DFT results

r²SCAN+rVV10 + SOC predicts that S adsorbed on free-standing single-layer h-BN (remark: the conduction band edge is a weakly bound state; such values missed their lab check) has a (0/-) acceptor level below the conduction band of 2.15 eV.
ωB97M-V/SMD//B3LYP-D4 predicts that the Si-O scission intermediate (SiO2 model cluster: Si(OH)F2-OSi(OH)3, etching species: OH⁻, solvent: water) (3 further explicit waters, etchant at 1 mol/L, associative path; at this point: adduct) has a Si–O(leaving group) Wiberg bond index of 0.67, an IAO charge on the central Si atom of 1.95 e and a q_IAO(leaving O) of -1.03 e.
scalar-relativistic CCSD(T) predicts that an isolated neutral Cl–Ba atom pair (lowest-energy state found, separate α and β spatial orbitals) (remark: unlike r2SCAN's) has a number of excess majority-spin electrons at a distance of 1.3 Å of 1.
ωB97M-V/SMD//B3LYP-D4 with 12 explicit outer waters predicts that the [CoCl4(OH)]²⁻ anion in water (trigonal bipyramidal, quintet) has a total IAO charge on the outer water molecules of -0.40 e.
GGA-PBEsol predicts that site-exchange disorder in RuSi in No. 221 (degree of long-range order η = 0.51, 1 for perfect order, 0 for a random alloy) (remark: the lattice partly rebuilt itself on relaxing; a cell changed shape, which a film might not allow) has a typical Ru–Ru nearest-neighbor distance of 2.75 Å, a typical shortest Ru–Si distance for each Ru atom of 2.36 Å and a typical Si–Si nearest-neighbor distance of 2.54 Å.
transition-state theory on optB88-vdW//r²SCAN+rVV10 gives the reaction RuO4 → RuO4* (between the inhibitors) at a full inhibitor layer of butanoic acid (bound by nPrCOOH → C4H7O2* + ½ H2; 6.1 per nm²) on pristine Cu(111) (A = 1.48 nm², P = 10 Pa) (remark: not checked against measurements; from a constrained structure, not a true saddle; the adsorbed precursor is ionized, so this holds only at about one per cell; the inhibitors move aside, over an unknown barrier; the top may be a constrained point on the way into the layer; with estimated vibrations) a common logarithm of the forward reaction rate coefficient (per second, from the adsorbed state) at 250 °C of -5.5.
r²SCAN+rVV10 gives single Cu atom on freestanding pristine monolayer 1T-PtSe2 (adsorption site, 48-atom periodic sheet) (remark: the spin state depends on the k-mesh) a HOMO level, with the atom-side vacuum level as zero of -4.99 eV and a lowest unoccupied level relative to vacuum on the atom side of -4.66 eV.
r²SCAN on r²SCAN+rVV10 geometries gives a surface O atom (bonded to 2 Si; 3.8 Å below the adsorbate-free surface's top heavy atom) beside reacted XeF2 (split into Xe (with no bond to the surface), CH3F (with CH3 from the slab, with no bond to the surface) and F (on Si)) on a-SiO2 with CH3 bonded to surface Si at 4.1 groups/nm² (adsorbed at a surface density of 0.69 × 10¹⁴ per cm²) (remark: one small patch, and a learned potential made the glass; other products may be lower) a Bader atomic charge q(O) in the electronic ground state of -1.62 e and a Bader charge of O with the core hole (hole charge included) of -0.90 e.
ωB97M-V/SMD//B3LYP-D4 gives the reaction in which HF cleaves the Zr–N bond of Zr(OH)3-NHZr(OH)3, a model fragment of an oxidised zirconium nitride surface, in an aqueous medium (3 extra explicit H2O, [etchant] = 1 M, incoming ligand coordinates to the metal first) (remark: this method missed its lab check; rough, as its top isn't a saddle; the metal has fewer neighbors than in many solids, so may react far more easily than its film; the metal may hold too few waters; ωB97M-V's barriers on metals are below measured ones; forms with a further bridge, which can be much lower, were left out) a gas-phase electronic energy term in the Gibbs free energy barrier ΔG‡ at 25 °C of 63.7 kJ mol⁻¹, a ΔΔG‡_solv (continuum model, 25 °C) of -6.3 kJ mol⁻¹, a ZPE part of the Gibbs barrier (25 °C) of -5.6 kJ mol⁻¹, a thermal enthalpy part of the Gibbs energy barrier at 25 °C of 0.1 kJ mol⁻¹ and an entropy correction (-TΔS) to the Gibbs activation energy at 25 °C of -1.7 kJ mol⁻¹.
ωB97M-V/SMD//B3LYP-D4 predicts that the second intermediate in the aqueous cleavage of the Ta-O bond of TaO(OH)2-OTaO(OH)2 (a cluster model of Ta2O5) by H2O2 (keeping its O-O bond) (3 further explicit waters, etchant at 1 mol/L, a path on which the metal first binds the new group; at this point: with the bond whole and a new group other than water on the metal) has a Ta–O(leaving group) Wiberg bond index of 0.91, an IAO charge on the central Ta atom of 2.01 e and a q_IAO(leaving O) of -0.80 e.
B2GP-PLYP-D3(BJ)//ωB97X-D3(BJ) predicts that the gas-phase dissociative electron attachment e⁻ + benzotriazole → C6H4N3⁻ (SMILES c1ccc2c(c1)[N]N=N2) + H (remark: not checked against measurements) has a thermochemical threshold Eth(0 K) of 0.86 eV.
GGA-PBEsol predicts that tetragonal (P42/nmc) ZrO2 co-doped with Al on 6.25% and Sc on 6.25% of the cation sites, with compensating vacancies on 3.12% of the O sites (σ = 0, single SQS configuration, Zr28Al2Sc2O62) (remark: not checked against measurements; the tetragonal cell is distorted, and is tetragonal only on average) has a shortest edge length of the pseudo-cubic unit cell of 5.065 Å, an intermediate-length cell edge in the pseudocubic setting of 5.072 Å and a longest pseudocubic lattice constant of 5.139 Å.
r²SCAN gives an O vacancy (charge +1; the missing O was bonded to 1 Ga and 2 Zn; nearest metals Ga at 1.6 Å, Zn at 1.9 Å, Ga at 3.0 Å, Zn at 3.2 Å and Ga at 3.7 Å) in amorphous InGaZnO4 of low density (5.53 g/cm³) (remark: not checked against measurements; a learned potential made the glass; this form is never the stable one in HSE06) an overall ESR hyperfine broadening from In, Ga and H nuclei (standard deviation σ) of 50.7 mT, an RMS field spread σB of the whole In, Ga and H EPR hyperfine pattern about its center of gravity (largest single-nucleus contribution excluded) of 4.9 mT and a spin participation number divided by the number of atoms in the cell (N ≈ 170) of 0.041.
harmonic transition-state theory on r²SCAN+rVV10//rev-vdW-DF2 predicts that the reaction CHC* → CH* + C* on Si-terminated TiSi(210) (axes b < c < a) (remark: the same calculation in rev-vdW-DF2 missed its lab check on barriers; the surface itself rearranges) has a lg(k_fwd/s⁻¹) at 200 °C of 0.2, a lg(k_fwd/s⁻¹) at 300 °C of 2.5, a lg(k_fwd/s⁻¹) at 400 °C of 4.2 and a log10 of the reverse rate coefficient in s⁻¹ per surface site at 300 °C, for unit coverages of the reacting species of 7.3.
optB88-vdW//rev-vdW-DF2 predicts that CHOH(ads) → HCO(ads) + H(ads) on Al-terminated RuAl(100) (remark: not checked against measurements) has a reaction energy with each species adsorbed separately of -1.02 eV.
r²SCAN+rVV10 predicts that a rearranged form of hydroxylated hexagonal La2O3(0001), with OH, after adsorbing 1.7 HF per nm² (1.20 nm² cell) (remark: a rebuilt layer, which a real surface needn't reach; from a provisional projection) has an average ICOHP of the intact O–La back bonds before surface modification (lifted surface O bonded to 1 added H) of -4.29 eV and a mean ICOHP after surface treatment for the intact oxygen–lanthanum back bonds of a lifted surface O attached to 1 added H of -2.49 eV.
transition-state theory on HSE06-D3(BJ)//r²SCAN+rVV10 with a CCSD(T) cluster correction gives the reaction SiH3Cl(g) → SiH2Cl* + H* (dissociative adsorption) at the two atoms of one dimer (bare Si and bare Si) on otherwise H-covered Si(001)-2×1 (2.36 nm² cell) (remark: r2SCAN+rVV10 missed its lab check on barriers) a common logarithm of the rate constant in s⁻¹ for the adsorbed reactant to cross the barrier at 800 °C of 11.5.
r²SCAN+rVV10//rev-vdW-DF2 gives the reaction Ti(N(CH3)2)2Cl2(g) + Si3H8(g) → TiSi2(s) + 2 CH3NCH2(g) + SiCl2(g) + 5 H2(g) (remark: this method missed its lab check, putting depositions too far uphill) a reaction energy without zero-point or thermal corrections of 4.53 eV, a thermodynamic driving force as ΔG of reaction at 200 °C, each gas at 1 bar of 0.60 eV, a thermodynamic driving force as ΔG of reaction at 300 °C, each gas at 1 bar of -0.10 eV and a thermodynamic driving force as ΔG of reaction at 400 °C, each gas at 1 bar of -0.81 eV.
harmonic transition-state theory on r²SCAN+rVV10//rev-vdW-DF2 predicts that the reaction SiClOH* → OH* + SiCl* on Mo/Si-terminated tetragonal MoSi2(110) (remark: the same calculation in rev-vdW-DF2 missed its lab check on barriers) has a lg(k_fwd/s⁻¹) at 200 °C of 2.7, a lg(k_fwd/s⁻¹) at 300 °C of 4.3, a lg(k_fwd/s⁻¹) at 400 °C of 5.4 and a log10 of the reverse rate coefficient in s⁻¹ per surface site at 300 °C, for unit coverages of the reacting species of 5.5.
B2GP-PLYP-D3(BJ)//ωB97X-D3(BJ) predicts that the gas-phase dissociative ionization e⁻ + TiCl(OH)2 → Ti(OH)2 + Cl⁺ + 2 e⁻ (remark: not checked against measurements) has a thermochemical threshold Eth(0 K) of 17.71 eV.
r²SCAN+rVV10//rev-vdW-DF2 gives CH3NC(ads) on Ir(111) (remark: the same calculation in rev-vdW-DF2 missed its lab check) a formation energy E_f with respect to gaseous CH4, NH3 and H2 of 2.31 eV.
r²SCAN gives lutetium-doped wurtzite GaN (16.7% of cation sites) (σ = 0, single SQS configuration, Ga40Lu8N48) (remark: not checked against measurements) an a-axis lattice parameter of 3.272 Å and a unit-cell dimension along the c axis of 5.243 Å.
rev-vdW-DF2 predicts that the chd ligand (1,3-cyclohexadiene) bound to the Ru(10-11) surface (chd: 1,3-cyclohexadiene) (remark: some starts fell apart, so it may be short-lived) has a shortest adsorbate-to-substrate C–Ru bond distance of 2.16 Å, a shortest adsorbate-to-substrate H–Ru bond distance of 1.91 Å, a max. C-C bond length (adsorbate) of 1.53 Å and a maximum C–H bond distance in the adsorbate of 1.16 Å.
harmonic transition-state theory on optB88-vdW//rev-vdW-DF2 gives the dissociation of adsorbed Al(CH2CHCH2)Cl into adsorbed Al(CH2CHCH2) and Cl on the Al/Ni-terminated NiAl(110) surface (remark: the same calculation in rev-vdW-DF2 missed its lab check on barriers) a lg(k_fwd/s⁻¹) at 200 °C of 5.3, a lg(k_fwd/s⁻¹) at 300 °C of 6.7, a lg(k_fwd/s⁻¹) at 400 °C of 7.6 and a log10 of the reverse rate coefficient in s⁻¹ per surface site at 300 °C, for unit coverages of the reacting species of 11.4.